First-principles data

1. Rh (Fm-3m), interstitial B, in the lowest form on its migration path: GGA-PBEsol (remark: this method missed its lab check) defect relaxation volume 8.6 Å^3
2. zinc-blende ZnS, Zn-site Na, most stable geometry for each charge state: r²SCAN (remark: not checked against measurements) relaxation volume for q = -1, EF at the VBM 11.2 Å^3, relaxation volume in charge state -1 with the Fermi level at the conduction band minimum 1.8 Å^3, slope of defect formation energy vs. (001) biaxial tensile strain, charge state -1, Fermi level at VBM -44 meV/%, formation energy change per unit tensile strain under [110] uniaxial stress, q = -1, EF at the valence band maximum -23 meV/%
3. HfO2 (Pca21), F on O's site next to a vacancy of O, in its lowest form at each charge: r²SCAN (remark: not checked against measurements) relaxation volume in charge state 0 -0.9 Å^3
4. Al2Au (Fm-3m), interstitial Cl, another low-energy configuration, Cl with 2 Al and 2 Au neighbors and 1.67 Å from the closest Al site of the perfect crystal, host Al pushed off-site: r²SCAN (remark: rough, from a coarse k-mesh) defect relaxation volume 25.1 Å^3